First-principles data

Calculations on NiPdFe in No. 187 with AM05 yield a density of states within about 0.2 eV of the Fermi energy of 0.842 states/eV per atom, an average band velocity magnitude at EF of 3.250 10⁵ m/s, a spin polarization near EF of -66.55 % and a largest local spin magnetic moment μ_spin of 2.874 μB.
Calculations on CrSnO2 in P63/mmc (spins up-down-up-down) with HSE06 yield a total magnetic moment per atom of 0.00 μ_B/atom.
With PBEsol, we obtain for Ni7Al in I4/mmm a cell volume per atom of 10.6 Å^3/atom.
Calculations on wurtsalt ZrZnN₂ with RPA@r2SCAN yield an enthalpy of formation of -1.04 eV atom⁻¹.
With r2SCAN, we obtain for NiPtO3 in R-3 (remark: doubtful) an orientationally averaged effective hole mass (harmonic average) of 3.099 m_0.
With HSE06+D3, we obtain for BSe in No. 166 (at 1 GPa) a ΔV/V of -3.768 %.
Calculations on ZnHf₂O in No. 63 with HSE06 yield an enthalpy of formation of -1.22 eV atom⁻¹.
Calculations on Lu₂C₂N₄O in No. 15 (-1% biaxial strain in the (001) plane) with HSE06 yield a calculated minimum direct band gap of 5.142 eV, an energy relative to the unstrained structure of 1.903 meV atom⁻¹ and a mean biaxial stress (tension positive) of -2.435 GPa.
With LDA, we obtain for Mn4Fe7RhSi4 in P-43m (remark: doubtful: it includes the strain energy of another functional's geometry) an enthalpy of formation of -0.41 eV atom⁻¹.
Calculations on NiCo₄Mn in No. 10 (on the lattice of MnCo4Pd) with vdW-DF-cx yield a calculated electronic band gap of 0.00 eV.
With r2SCAN, we obtain for Sn₂Mn₃ in No. 62 (+5.4% shear strain between [100] and [010]) a total magnetic moment per atom of 2.13 μ_B/atom.
With PBEsol+U, we obtain for ZnKN₃O₆ in No. 146 (remark: doubtful) an orientationally averaged effective hole mass (harmonic average) of 1.594 m_0.